r2SCAN predicts that Ga_Si in ZrPdSi [Pnma] (1 out of 8) has a lattice parameter a of 6.642 Å, a b of 3.908 Å, a c-axis lattice parameter of 7.638 Å, an average distance from the dopant site to its 9 nearest neighbors of 2.709 Å and a relative variation of the volume per atom of 0.683 %.